DFT results

triclinic C17H14O3S (P-1)
functional: r2SCAN+rVV10
electron mass (at 12° from the normal to the bc plane): 9.6 m_e
electron mass (at 11° from [01−1]): 15 m_e
electron mass (at 12° from [011]): 17 m_e

tetragonal La2Pd3ZnGe4 (P-4m2)
functional: r²SCAN
field gradient Vzz (La): 5.27 ×10²¹ V/m²
field gradient's asymmetry (La): 0.49
quadrupole coupling size (La): 26.3 MHz
highest NQR line (La): 5.49 MHz
field gradient Vzz (Zn): -2.13 ×10²¹ V/m²
field gradient's asymmetry (Zn): 0.00

orthorhombic TmPtGe (Pnma)
functional: r²SCAN
electrons per atom (filled shells, Tm 5d): 2.1
band centre from the Fermi level (filled shells, Tm 5d): -3.10 eV
electrons per atom (filled shells, Pt 5d): 8.9
band centre from the Fermi level (filled shells, Pt 5d): -3.91 eV
electrons per atom (filled shells, Ge 4s): 1.4
band centre from the Fermi level (filled shells, Ge 4s): -9.31 eV

tetragonal YRh2Al2 (P4/nmm)
functional: r²SCAN
electrons per atom (filled shells, Y 4d): 1.8
band centre from the Fermi level (filled shells, Y 4d): -2.70 eV
electrons per atom (filled shells, Rh 4d): 8.5
band centre from the Fermi level (filled shells, Rh 4d): -2.77 eV
electrons per atom (filled shells, Al 3p): 2.1
band centre from the Fermi level (filled shells, Al 3p): -3.14 eV

CaRu2Sb3 (Cmcm)
functional: r²SCAN
states at Fermi level with spin-orbit coupling: 0.46 per eV per atom

monoclinic CrSiO2 (P2/c)
functional: r2SCAN+U
plasma frequency: 4.73 eV
rms Fermi velocity: 7.68 ×10⁵ m/s
resistivity times mean free path: 18.0 ×10⁻¹⁶ Ω m²
lowest plasma frequency: 1.05 eV
highest plasma frequency: 6.07 eV
resistivity times mean free path along best axis: 11.2 ×10⁻¹⁶ Ω m²

monoclinic Ag2Pb5Cl12 (C2/m)
functional: r2SCAN+rVV10
mean Bader charge (Ag): 0.62 e
mean Bader charge (Pb): 1.36 e
mean Bader charge (Cl): -0.67 e

rhombohedral K2BaCdBr6 (R3)
functional: r2SCAN+rVV10 shifted to the HSE06 gap
refractive index at 589 nm (across c): 1.78
refractive index at 589 nm (along c): 1.76

monoclinic BaLaBr5 (C2/c)
functional: r2SCAN+rVV10 shifted to the HSE06 gap
onset of direct absorption at 1 per μm: 4.64 eV
calculated onset above band gap: 0.20 eV
onset of direct absorption at 10 per μm: 4.98 eV
direct absorption at 589 nm: 0.00 per μm
efficiency of an ideal solar cell 0.5 μm thick by direct absorption: 0.0 %

tetragonal La8Ir5Cu (I-4)
functional: r²SCAN
elastic constant (C16): -0.4 GPa

SrHf4Se8 (R-3m)
functional: r2SCAN+rVV10
mean Bader charge (Sr): 1.52 e
mean Bader charge (Hf): 1.98 e
mean Bader charge (Se): -1.18 e

monoclinic Rb3CuPd2F9 (C2/m)
functional: r²SCAN
volume: 15 Å³/atom

rhombohedral Sc2Mg2Ag3 (R-3m)
functional: r²SCAN
interband ε2 (3 eV): 11
interband ε2 (5 eV): 4.6

BaCuOsO6 (C2)
functional: r²SCAN
electron effective mass: 5.70 m_e

Au2InAl3 (P-4m2)
functional: r²SCAN
mean Bader basin volume (Au): 34.6 Å³
mean Bader basin volume (In): 20.1 Å³
mean Bader basin volume (Al): 9.0 Å³

orthorhombic CrFe5 (Cmmm)
functional: r²SCAN
states at the Fermi level per eV per atom of its element (Cr 3d): 0.87
states at the Fermi level per eV per atom of its element (Fe 3d): 0.39